Calculated properties

Pd13Ge2 [P-1] was studied in r2SCAN meta-GGA, where its plasma frequency equals 3.69 eV, its rms Fermi velocity equals 3.46 ×10⁵ m/s, its resistivity times mean free path equals 14.4 ×10⁻¹⁶ Ω m², its lowest plasma frequency equals 3.36 eV, its highest plasma frequency equals 3.95 eV and its resistivity times mean free path along best axis equals 12.7 ×10⁻¹⁶ Ω m².
Within r²SCAN+rVV10, BrIn [I4_1/amd, no. 141] is found to have a mean Bader basin volume (In) of 27.3 Å³ and a mean Bader basin volume (Br) of 35.1 Å³.
Within r²SCAN+rVV10, TlCaGeBr5 [C2/c] is found to have a mean Bader charge (Tl) of 0.71 e, a mean Bader charge (Ca) of 1.57 e, a mean Bader charge (Ge) of 1.00 e and a mean Bader charge (Br) of -0.66 e.
AuMnTi2 [P4/mmm, no. 123] was studied in r2SCAN meta-GGA, where its plasma frequency equals 4.01 eV, its rms Fermi velocity equals 4.16 ×10⁵ m/s, its resistivity times mean free path equals 13.8 ×10⁻¹⁶ Ω m², its lowest plasma frequency equals 2.29 eV, its highest plasma frequency equals 4.64 eV and its resistivity times mean free path along best axis equals 10.8 ×10⁻¹⁶ Ω m².
BaBr6LaLi [P-31c, no. 163] was studied in r²SCAN+rVV10 shifted to the HSE06 gap, where its refractive index at long wavelengths equals 1.77, its electronic permittivity equals 3.13, its refractive index at 589 nm equals 1.80, its birefringence at long wavelengths equals 0.017, its birefringence at 589 nm equals 0.019 and its Abbe number equals 34.
As2Se3Sn6Te [C2/m, no. 12] was studied in r²SCAN+rVV10, where its band centre from the Fermi level (filled shells, As 4p) equals -3.03 eV, its electrons per atom (filled shells, Te 5s) equals 1.7, its band centre from the Fermi level (filled shells, Te 5s) equals -11.59 eV, its electrons per atom (filled shells, Te 5p) equals 4.3, its band centre from the Fermi level (filled shells, Te 5p) equals -3.21 eV and its electrons per atom (filled shells, Se 4p) equals 4.4.
Within r²SCAN+rVV10 shifted to the HSE06 gap, Br2NaRb [R-3m, no. 166] is found to have a refractive index at 589 nm (across c) of 1.67 and a refractive index at 589 nm (along c) of 1.68.
FePtRhW [I-4m2, no. 119] was studied in r2SCAN meta-GGA, where its electrons per atom (filled shells, W 5d) equals 4.9, its band centre from the Fermi level (filled shells, W 5d) equals -3.44 eV, its electrons per atom (filled shells, Fe 3d) equals 6.6, its band centre from the Fermi level (filled shells, Fe 3d) equals -3.17 eV, its electrons per atom (filled shells, Rh 4d) equals 8.3 and its band centre from the Fermi level (filled shells, Rh 4d) equals -3.37 eV.